Calculated properties

Compound	Space group	Case	Method	Remark	Result
CCHCCH2O* + O* -> CCHCCHO* + OH* on Ru (10-11)	-	-	optB88-vdW//rev-vdW-DF2	not checked against measurements	surface reaction energy ΔE, each adsorbate in its own cell 0.24 eV
product-side complex on the gas-phase ligand-exchange pathway from IrCl(CO)3 + Zn(C2H5)2 to Ir(C2H5)(CO)3 + Zn(C2H5)Cl	-	singlet	PW6B95-D3(BJ)//ωB97X-D3(BJ)	not checked against measurements	H_rel (298 K, separated reactants as zero) -98.1 kJ mol⁻¹
amorphous Ga2O3	-	Ga atom (neighbours O at 1.82, 1.84, 1.89 and 1.91 Å; H at 1.79 Å; nearest metal Ga at 3.05 Å; 1.79 Å from the defect) at interstitial H (charge 0; as H on metal; nearest metals Ga at 1.8 Å, Ga at 2.5 Å, Ga at 2.5 Å, Ga at 2.8 Å and Ga at 3.0 Å)	r²SCAN	a learned potential made the glass; this form is never the stable one in HSE06	N_s↑ − N_s↓ in the atom's PAW sphere -0.009 electrons; l = 1 projected spin population in the atom's PAW augmentation sphere 0.000 electrons; spin-up minus spin-down d occupation in the atom's PAW sphere 0.026 electrons
S on the Ru site at the coincidence interface between RuAl(110) and Ti-terminated TiN(111)	-	one solute atom per 1.64 nm², matched at 13:21 surface cells, rotated by 11.3°, TiN strained by 1.7% and -1.2%	r²SCAN	this method missed its lab check; an idealized interface, with no sites tried inside the TiN; the conductor would break within itself first	Rice-Wang change in cleavage work per impurity atom (negative when embrittling), impurity left on the TiN side of the cleaved interface -3.40 eV; areal change in work of separation caused by the solute (negative if embrittling), solute on the TiN fracture surface -0.33 J/m2
MoSi2	I4/mmm	random substitution of silicon by molybdenum, 3.2 per 100 lattice sites, or 5% of the Si sites	PBEsol	-	root-mean-square displacement of atoms from their ideal lattice positions 0.09 angstrom; largest principal strain against the perfect crystal at equal volume (in any cell, uncertain by up to 2 points) 0.6 %
Si-doped wurtzite AlN with Si on 6.25% of cation sites and charge-compensating vacancies on 2.08% of cation sites	-	(0001) film at +2% biaxial strain, one quasi-random Al44Si3N48 cell	r2SCAN+rVV10	this method missed its lab check	k_t^2 11.8 %
HfSiO4	I41/amd	Y on Si's site	r2SCAN with HSE06 band edges + a polaron self-interaction correction	this method missed its lab check on levels	0–0 transition energy for electron capture starting from charge state 0 5.03 eV; Franck–Condon relaxation energy on electron trapping by the 0 charge state 1.43 eV; average vibrational quantum for electron capture by a centre of charge 0 87 meV; lower-bound Huang-Rhys factor for capture of an electron by the defect with charge 0 16.4; classical electron capture barrier for charge state 0 2.25 eV; photoluminescence linewidth at room temperature for recombination of a conduction-band electron with the defect in charge state 0 0.86 eV
a free-standing (001) film of 6 cation layers cut from monoclinic (P21/c) HfO2	-	2×1 cell, bare, doped with 1 Ti for Hf per 53 Å² cell, dopants in the outermost cation layer	r2SCAN on r2SCAN+rVV10 geometries	not checked against measurements	solution energy E_sol referenced to rutile-phase TiO2 and monoclinic HfO2 -0.296 eV per Ti; dopant-induced shift in the vacuum-level step ΔE_vac (dopant side minus far side) 0.03 eV
Se + S⁺ dissociation channel of gas-phase SeS⁺	-	-	ωB97M-V//ωB97X-D3(BJ)	not checked against measurements	dissociation energy (T = 0 K) 5.04 eV
ion-pair production in the gas phase (e + MoBr3 → MoBr2⁺ + Br⁻ + e)	-	-	CCSD(T)//ωB97X-D3(BJ)	not checked against measurements	0 K thermochemical limit for the reaction 8.44 eV
T-phase (P4mm) PbTiO3 (001) layer between two grounded Pt (001) contacts	-	17 cation planes thick, ending in PbO, fcc Pt strained to fit the film, abrupt single-domain model, with Sr in place of all the outermost cations at its top interface, polarized toward the top interface	LDA on r2SCAN+rVV10 geometries	not checked against measurements; carriers spilled into the film in r2SCAN+rVV10, so barriers and fields reflect a pinned band edge, not the interface	change in conduction band offset at the top electrode relative to the stoichiometric interface -0.97 eV
the aqueous cleavage of the Ge-Ge bond of GeF3-GeH3 (a cluster model of germanium) by F⁻	-	3 further explicit waters, etchant at 1 mol/L, associative path	ωB97M-V/SMD//B3LYP-D4	this method missed its lab check	electronic energy ΔE of the prereaction complex referenced to the free reactants -25.0 kJ mol⁻¹; electronic energy of INT1 (adduct) relative to the isolated reactants -81.0 kJ mol⁻¹; electronic energy of the second transition state (formation of the Ge–O bond) with respect to the isolated reactants -65.4 kJ mol⁻¹; ΔE_elec of INT2 (adduct) vs. separated reactants -74.3 kJ mol⁻¹; electronic energy of the third transition state relative to the separated reactants (Ge-Ge breaks and H transfer) 69.4 kJ/mol; electronic energy of the third intermediate relative to the separated reactants (with the bond broken and a new group on the center) 62.7 kJ/mol
polar orthorhombic (Pca21) ZrO2 with La on 3.12% of the cation sites, Y on 3.12% of the cation sites and compensating vacancies on 1.56% of the O sites	-	stress-free, one quasi-random Zr30LaYO63 cell, single domain, axis 1 the long one and 3 along the polarization as counted from fluorite	r²SCAN	not checked against measurements	stiffness coefficient C44 81 GPa; stiffness coefficient C55 75 GPa; stiffness coefficient C66 107 GPa
Ir	-	He(i) migration, path: the lowest for long-range travel	PBEsol	this method missed its lab check	lowest principal value of the migration dipole tensor, P_saddle − ⟨P_ground⟩ with the ground state averaged over its orientations (positive when it dilates the lattice) -8.7 eV; ΔP_2 (ΔP_1 ≤ ΔP_2 ≤ ΔP_3), principal values of the saddle-point elastic dipole minus the orientation-averaged ground-state dipole, positive = expansive -0.1 eV; max. principal value of the migration dipole tensor, transition state minus orientational average of the ground state (> 0 for expansion) 14.3 eV
gas-phase reaction ZrCp(NMe2)3 + H2O → ZrCp(NMe2)2(OH) + HNMe2	-	-	CCSD(T)//PBE0-D3(BJ)	not checked against measurements; the reactants first form a complex; the barrier from the reactants' complex may be much higher	one-step activation enthalpy at 298 K relative to the separated reactants -9.7 kJ mol⁻¹
polar orthorhombic (Pca21) Hf0.5Zr0.5O2 with Si on 6.25% of the cation sites and uncompensated vacancies on 3.12% of the O sites	-	stress-free, one quasi-random Hf15Zr15Si2O62 cell, single domain, axis 1 the long one and 3 along the polarization as counted from fluorite	LDA	not checked against measurements	stiffness coefficient C11 340 GPa; stiffness coefficient C22 383 GPa; stiffness coefficient C33 391 GPa; stiffness coefficient C23 137 GPa; stiffness coefficient C13 122 GPa; stiffness coefficient C12 140 GPa
isolated Cr⁰–Te⁰ atom pair	-	lowest electronic state found, relative to the separate atoms	scalar-relativistic CCSD(T)	not checked against measurements	interaction potential at an internuclear distance of 1.6 Å 12.82 eV; interaction potential at an internuclear distance of 1.8 Å 3.856 eV; interaction potential at an internuclear distance of 2 Å -0.159 eV; interaction potential at an internuclear distance of 2.2 Å -1.755 eV
dried a-SiO2 with strained, exposed Si atoms and 1.4 free OH groups per nm²	-	Hf atom (bonded to O and 11 C, and to O of the surface) of intact adsorbed Hf(MeCp)2Me(OMe), coverage 0.69 per nm²	PBEsol ΔSCF on r2SCAN+rVV10 geometries	its lab check passed, but had no case like this; one small patch, and a learned potential made the glass; the surface is metastable, as it has a lower form; its calibration, in a metal, may not carry over; less sure for a transition metal in a compound	Hf 4f7/2 binding energy (referenced to the vacuum level of the adsorbate-free surface, calibrated to one measured line) 21.06 eV
hydroxylated α-Al2O3(0001) (15.3 bridging OH/nm²)	-	band of the umbrella of CH3 bonded to Si (2 modes per cell) at the reacting site after the step O-H* + SiMe2(NMe2)2 → O-SiMe2(NMe2)* + HNMe2, 1.4 nm² cell	rev-vdW-DF2	such values missed their lab check in r2SCAN+rVV10; the product may have lower forms	intensity-weighted mean harmonic frequency 1218 cm⁻¹
ZrSi	Cmcm	vacant Si site (VSi)	RPBE + transition-state theory with r2SCAN vibrations	the same calculation in r2SCAN missed its lab check on diffusion in compounds; a lower path may exist	log₁₀ of the defect's own diffusivity parallel to b (cm²/s, not multiplied by defect concentration) at 300 °C -41.1
wurtzite GaN alloyed with Sc at 41.7% of the cation sites	-	stress-free, one quasi-random Ga28Sc20N48 cell	r²SCAN	not checked against measurements	k_t^2 12.1 %
dissociation of SnH2(SiH3) into SnH(SiH3) and H in the gas phase	-	-	CCSD(T)//ωB97X-D3(BJ)	not checked against measurements	bond dissociation energy (BDE) at 0 K 2.13 eV
reaction Ni(Cp)* → Ni(cyclo[CCHCHCHCH])* + H* on Al/Ni-terminated NiAl(110) precovered with 1.8 Ni(Cp) per nm²	-	1.64 nm² cell	rev-vdW-DF2	-	length of the breaking C-H bond in the transition state 1.77 angstrom; magnitude of the imaginary frequency at the transition state in the rigid-slab approximation 578 cm⁻¹; net QTAIM charge on the adsorbate in the transition state -0.99 e; zero-point energy contribution to the forward activation barrier -0.22 eV
amorphous InGaZnO4 (cooled at 3 K/ps)	-	Zn atom (bonded to 4 O at 1.91 to 2.04 Å), defect-free, quenched sample 2	r2SCAN with semicore states	such values missed their lab check; a learned potential made the glass	QCC C_Q for Zn-67 18.9 MHz
amorphous phase of In-Ga-Zn-O with 1:3:2 cation stoichiometry	-	Zn atom (bonded to 3 O; 1.51 Å from the defect) at an O vacancy (charge 0; the missing O was bonded to 1 In, 1 Ga and 1 Zn; nearest metals Zn at 1.5 Å, Ga at 1.6 Å, In at 2.5 Å, Ga at 3.1 Å and Ga at 3.1 Å)	LAK on r2SCAN geometries	such values missed their lab check; a learned potential made the glass; the sign means little, as η is near 1	QCC C_Q for Zn-67 -21.8 MHz
single Ta atom on freestanding pristine monolayer 1H-WSe2	-	-	HSE06+rVV10 on r2SCAN+rVV10 geometries	the same calculation in r2SCAN+rVV10 missed its lab check; a lower state that displaces an atom of the sheet isn't counted	E_ads at the most favorable site, referenced to the isolated atom, positive for binding 2.59 eV
amorphous In-Ga-Zn oxide (In:Ga:Zn = 2:1:1)	-	In atom (bonded to 5 O at 2.05 to 2.18 Å), defect-free, quenched sample 3	HSE06 on r2SCAN geometries	such values missed their lab check, which had only other elements; a learned potential made the glass	nuclear quadrupole interaction constant C_Q(¹¹⁵In) -256 MHz
bare monoclinic-phase HfO2 (-111) substrate	-	O atom (bonded to H and C, and to Hf of the surface) of intact adsorbed acetic acid, coverage 0.76 per nm²	HSE06 ΔSCF on r2SCAN+rVV10 geometries	not checked against measurements; at best metastable, as a reacted form is lower	BE(O 1s) − BE(O 1s of O bonded to H and C in gaseous AcOH) -2.05 eV
reactant complex of the gas-phase ligand exchange NiCp2 + AlH3 → NiHCp + AlH2Cp	-	triplet	ωB97X-D3(BJ)	-	entropy relative to the separated reactants at 298 K and 1 bar -121.2 J/(mol K); Hirshfeld fragment charge (first reactant) 0.18 e; sum of atomic spin populations over the first reactant 2.00
conversion of surface-bound Al(CH3)3F and MoO2F into surface-bound Al(CH3)2F and MoO2(CH3)F on Mo(110)	-	-	harmonic transition-state theory on rev-vdW-DF2	this method missed its lab check on barriers; a pose with a barely broken bond is lower; close to its periodic image, so may depend on the cell's size; only an estimate, as no saddle converged	log10 of the reverse rate constant in s⁻¹ at 300 °C, per site at unit coverages 6.4
P42/mnm phase of SnO2 in which hafnium substitutes for 2.08% of the tin atoms (5.7×10²⁰ dopants per cm³)	-	periodic array of neutral dopants, at the undoped r2SCAN lattice, no spin-orbit coupling	TASK on r2SCAN geometries	not checked against measurements	zone-folding-corrected conduction-band group velocity relative to the undoped band's, at the Fermi level that one electron per dopant would give 0.99; spectral weight of the unfolded conduction band at the level corresponding to one electron per dopant 98 %; projection of the conduction band onto Hf atoms at the Fermi energy for one electron per dopant atom 0.3 %; projection of the pristine host conduction band onto the atom the dopant replaces, at the Fermi energy assuming one electron per dopant 1.2 %
MoBr4···Si2H6 precursor complex on the gas-phase oxidative-addition pathway to Mo(SiH3)2Br4	-	triplet	ωB97X-D3(BJ)	-	interatomic distance for the Si–Si bond that undergoes cleavage 2.33 angstrom; MBO of the breaking Si–Si bond 0.92; r(Mo–Si) for the shorter of the bonds formed in the reaction 3.17 angstrom; Mo-Si Mayer index, shorter of the reaction's new bonds 0.19; Mo–Si bond length (longer bond formed by the reaction) 4.03 angstrom; molybdenum–silicon Mayer bond order for the longer bond formed during the reaction 0.00